{"formula": "zircon-type HfSiO4", "case": "Co dopant on a Hf site, charge -3, spin 1, about C2v symmetry, nucleus: Co with 6 O at 2.15 to 2.28 Å, part of the defect and with the most spin", "xc": "DFT-HSE06", "remark": "transition-metal guests' couplings missed their lab check; the orbital term is left out, and may be large", "principal component of A(⁵⁹Co) with the smallest absolute value [MHz]": -164, "principal component of A(⁵⁹Co) with intermediate magnitude [MHz]": -200, "⁵⁹Co A-tensor principal component (largest in magnitude) [MHz]": -230, "core-polarisation part of A_iso(⁵⁹Co) [MHz]": -244}
{"formula": "rutile GeO2 (P42/mnm) with Nb on 4.17% of the Ge sites (1.5×10²¹ cm⁻³)", "case": "periodic array of neutral dopants, at the undoped r2SCAN lattice, no spin-orbit coupling", "xc": "DFT-r2SCAN", "remark": "not checked against measurements", "net magnetisation per impurity atom [Bohr magnetons]": 1, "magnetisation projected onto the Nb atom [Bohr magnetons]": 0.76, "spin magnetic moment on the atoms coordinating Nb [Bohr magnetons]": -0.05}
{"formula": "Si", "case": "Sn at a substitutional site adjacent to Au at a substitutional site, charge +1, spin 1, about C3v symmetry, nucleus: Si with 4 Si at 2.34 to 2.36 Å, 3.91 Å from the atom with the most spin, mean of 6 alike", "xc": "r2SCAN on HSE06 geometries", "remark": "the ground state is unsure", "local spin population from Voronoi analysis [electrons]": 0.034}
{"formula": "beta-Ga2O3", "case": "Fe dopant on a Ga site, charge -1, spin 2, on the Ga site with 6 O at a mean 2.00 Å, about Cs symmetry", "xc": "DD-PBE0 on HSE06 geometries", "sum of Fe atomic spin populations [electrons]": 3.71, "sum of Ga atomic spin populations [electrons]": 0.02, "sum of O atomic spin populations [electrons]": 0.28}
{"formula": "wurtzite ZnO(0001) with a bridging hydroxyl coverage of 5.6 OH/nm²", "case": "reaction O-H* + Ti(OiPr)4 → O-Ti(OiPr)3* + iPrOH (first ligand exchange), 1.08 nm² surface cell", "xc": "transition-state theory on rev-vdW-DF2//r2SCAN+rVV10", "remark": "r2SCAN+rVV10 missed its lab check on barriers; crowded by its periodic images; the polar slab has an unscreened field; the products lie above the transition state", "log10[k(100 °C)/s⁻¹], starting from the adsorbed state": 4.0, "log10[k(200 °C)/s⁻¹], starting from the adsorbed state": 5.9, "log10[k(300 °C)/s⁻¹], starting from the adsorbed state": 7.0, "log10[k(400 °C)/s⁻¹], starting from the adsorbed state": 7.9}
{"formula": "Ti/ZrN(100) (single adatom, bare surface)", "xc": "r2SCAN+rVV10", "remark": "the program warned about an electronic state", "adatom–N bond length (shortest) at the most stable site [angstrom]": 1.95, "height above the topmost atom of the clean surface at the most stable adsorption site [angstrom]": 1.88, "QTAIM (Bader) charge at the minimum-energy site [e]": 0.14, "adatom local spin magnetic moment, magnitude, by Hirshfeld analysis at the energetically most favorable site [Bohr magnetons]": 1.54}
{"formula": "clean (0001) surface of β-Si3N4", "case": "O atom (bonded to H and C; donating an H bond to N) of intact adsorbed HCOOH, coverage 0.67 × 10¹⁴ cm⁻²", "xc": "PBEsol ΔSCF on r2SCAN+rVV10 geometries", "remark": "not checked against measurements; the surface is metastable, as it has a lower form; at best metastable, as a reacted form is lower", "ΔEB(O 1s) referenced to gas-phase HCOOH (O bonded to H and C) [eV]": -2.79}
{"formula": "RuAl", "sg": "Pm-3m", "case": "vacancy-assisted Rh migration, replacing aluminum, with an aluminum-site vacancy as its partner", "xc": "optB86b-vdW on r2SCAN geometries", "remark": "not checked against measurements; a lower, disordered structure isn't counted; an upper bound; activation energies built on it missed their lab check", "migration energy for three-dimensional diffusion [eV]": 3.65, "highest saddle-point energy for solute jumps, relative to the most stable solute–vacancy pair [eV]": 1.64}
{"formula": "Sb in place of one Mo atom in the top plane of the Mo(100) surface", "xc": "rev-vdW-DF2", "height h of Sb above the top atoms of the bare surface [angstrom]": 0.41, "off-site displacement of Sb [angstrom]": 0.47, "distance between Sb and the closest Mo atom [angstrom]": 2.93, "Bader charge on Sb [e]": -0.37, "maximum host-atom displacement Δr_max [angstrom]": 0.24}
{"formula": "Cl-adsorbed Rh(100) (θ = 0.9 Cl/nm², initially adsorbate-free surface)", "case": "1.15 nm² surface cell", "xc": "r2SCAN+rVV10", "remark": "its electronic state is in doubt", "mean net atomic charge (Bader) before modification, surface Rh that gains 1 added Cl neighbours [e]": -0.04, "post-modification mean Bader charge of surface Rh bound to 1 added Cl [e]": 0.06, "average backbond length to Rh before the modification for surface Rh bound to 1 of the added Cl (intact backbonds only) [angstrom]": 2.650, "final mean length of surviving Rh–Rh back bonds at surface Rh coordinated by 1 added Cl [angstrom]": 2.673}
{"formula": "cubic BN (F-43m) with S on 1.56% of the N sites (1.3×10²¹ cm⁻³)", "case": "periodic array of neutral dopants, at the undoped r2SCAN lattice, no spin-orbit coupling", "xc": "HSE06 on r2SCAN geometries", "remark": "this method missed its lab check", "calculated dopant-induced band-gap change ΔEg between host-derived band edges [eV]": -0.199}
{"formula": "Al3Sc", "sg": "Pm-3m", "case": "Si randomly substituted for Al, 16% of Al sites, equivalent to 12.0 per 100 total lattice sites, no thermal vibrations, isotropic average", "xc": "r2SCAN + Kubo-Greenwood on PBEsol geometries", "residual electrical resistivity [micro-ohm cm]": 20.0, "residual electrical resistivity normalized by defect concentration [μΩ cm per % of sites]": 1.7}
{"formula": "reactant complex of the gas-phase abstraction Al(CH3CH(CH3)O)(CH3)2 + Cl → Al(CH3CH(CH2)O)(CH3)2 + HCl", "case": "multiplicity: doublet", "xc": "r2SCAN-D4//ωB97X-D3(BJ)", "remark": "not checked against measurements", "H(298 K) − ΣH(free reactants, 298 K) [kJ/mol]": -217.8}
{"formula": "protonolysis reaction Co(CH2CHCH2)(CO)3 + CH3CH(CH3)OH → Co(CH3CH(CH3)O)(CO)3 + CH3CHCH2 in the gas phase", "xc": "transition-state theory with Eckart tunneling on ωB97M-V//ωB97X-D3(BJ)", "remark": "this method missed its lab check on rates; needs a change of spin, so may be far slower; another path, which needs no crossing of spins, may set the rate", "common logarithm of the limiting high-pressure second-order rate constant in cm³/(molecule·s) at 100 °C via the triplet pathway": -27.1, "common logarithm of the limiting high-pressure second-order rate constant in cm³/(molecule·s) at 200 °C via the triplet pathway": -24.4, "common logarithm of the limiting high-pressure second-order rate constant in cm³/(molecule·s) at 300 °C via the triplet pathway": -22.5, "common logarithm of the limiting high-pressure second-order rate constant in cm³/(molecule·s) at 400 °C via the triplet pathway": -21.2}
{"formula": "Ru(cod)(CO)3 adsorbed on Ru(0001) precovered with 7.5 O per nm²", "case": "1.59 nm² cell, cod: 1,5-cyclooctadiene", "xc": "rev-vdW-DF2", "remark": "a ligand is bound by another atom than usual", "longest C-O bond length in the adsorbate [angstrom]": 1.25}
{"formula": "an N dangling bond (backed by three Ga) near the interface of HfO2 on GaN(0001)", "case": "1.2 Å into the GaN from interface 2, the N face, (000-1), of GaN against HfO2, total charge 0, reaction: N• + H2 → N-H + H", "xc": "DFT-r2SCAN", "remark": "one path at one site in one model; the released atom ends up bonded, not free; not checked against measurements", "energy of the initial state with respect to the neutral dangling bond plus free H2 [eV]": 0.91, "ETS relative to neutral DB + H2(g) [eV]": 1.15}
{"formula": "Zn at the Σ9 (114)[1-10] symmetric tilt grain boundary in bcc W", "case": "substituting on the most compressed W site, one solute atom per 0.85 nm²", "xc": "DFT-r2SCAN", "remark": "this method missed its lab check", "energy of the segregated solute minus that of the solute on a substitutional site in bulk W [eV]": -0.97}
{"formula": "HfB2", "sg": "P6/mmm", "case": "vacancy-assisted Mo migration, replacing hafnium, with a hafnium-site vacancy as its partner", "xc": "PBEsol on r2SCAN geometries", "remark": "the same calculation in r2SCAN missed its lab check; may not be converged with the cell's size; a lower path may be missing", "activation energy of diffusion at a fixed vacancy concentration [eV]": 6.34}
{"formula": "α-quartz SiO2 (10-10) slab, vicinal silanol coverage 7.6 nm⁻²", "case": "etch step (*O)3SiF + HF(g) + HF(g) → (*O)2SiF2 + *OH + HF(g) (HF breaking the Si-O back bond, with a second HF as the proton's relay), 1.31 nm² surface cell", "xc": "HSE06-D3(BJ)//r2SCAN+rVV10", "remark": "not checked against measurements; the reference surface relaxed to a lower form", "E_coads (both molecules before reaction, negative when bound) [eV]": -1.22, "E(separated products) − E(separated reactants) [eV]": 0.21, "ΔE_rxn (separated reactants → separated products, best site found) [eV]": -0.27, "final-state energy relative to the separated reactants (products still adsorbed) [eV]": -0.03}
{"formula": "F/GaAs(110) with 17.7 F atoms nm⁻² adsorbed on the originally clean surface", "case": "reaction 1/2 F2(g) → F(surface), 1.35 nm² surface cell", "xc": "rev-vdW-DF2//r2SCAN+rVV10", "remark": "r2SCAN+rVV10 missed its lab check on metals; a rebuilt layer, which a real surface needn't reach", "mean differential reaction energy over the range from zero to this coverage [eV]": -3.22, "average ΔE of reaction over the coverage range from 13.3 per nm² to the present coverage [eV]": -3.00}
{"formula": "amorphous In-Ga-Zn-O (In:Ga:Zn = 1:1:2)", "case": "Zn atom (bonded to 4 O; 2.44 Å from the defect) at interstitial H (charge +1; as a hydroxyl; nearest metals Zn at 2.4 Å, Zn at 2.6 Å, Ga at 2.6 Å, In at 2.8 Å and Ga at 2.8 Å)", "xc": "DFT-r2SCAN", "remark": "such values missed their lab check; a learned potential made the glass", "C_Q (e²qQ/h) of ⁶⁷Zn [MHz]": 17.9, "EFG asymmetry parameter η": 0.84}
{"formula": "amorphous In-Zn-O with In:Zn = 2:1", "case": "O atom (of those within 4 Å) whose 1s level changes most at an O vacancy holding one H (charge +1)", "xc": "HSE06 ΔSCF on r2SCAN geometries", "remark": "not checked against measurements; a learned potential made the glass; some sites aren't minima in HSE06; some sites include a lasting rearrangement of the glass", "1σ scatter in ΔEB(O 1s) over 24 sites [eV]": 0.38}
{"formula": "HfZrO4", "sg": "Pc", "case": "Sc dopant on a Hf site, polar orthorhombic phase, Hf and Zr in alternate (001) planes, charge +1, spin 1, about C1 symmetry, nucleus: Sc with 7 O at 2.08 to 2.25 Å, part of the defect, 2.15 Å from the atom with the most spin", "xc": "DFT-HSE06", "remark": "not checked against measurements; a lower, rearranged state exists; the sign means little, as η is near 1", "e²qQ/h of ⁴⁵Sc [MHz]": 13.3, "EFG asymmetry parameter η": 0.98}
{"formula": "dissociation of SiH3CH3* into SiH2CH3* and H* on the Si-terminated TaSi2(10-12) surface precovered with 11.8 Si atoms/nm²", "case": "surface cell area 1.53 nm²", "xc": "r2SCAN+rVV10//rev-vdW-DF2", "remark": "not checked against measurements", "ΔE of reaction with adsorbates at infinite separation [eV]": -1.39}